DFT results

formula; system; theory; remark; step dipole moment per period (positive if it lowers the work function) [D]
CoSi2; type A step (close-packed edge, {100}-type riser) between (111) terraces, fluorite structure, unreconstructed, terrace ending in a whole Si-Co-Si layer, one layer high, from the vicinal (113) surface with terraces 5.4 Å wide, lowest-energy edge termination in PBEsol at midway chemical potentials, whose least coordinated atom is Si with 5 neighbours, with 1 more Si atom per period than the crystal and its terraces would have; DFT (PBEsol); such dipoles came out smaller than the few measured ones; 0.252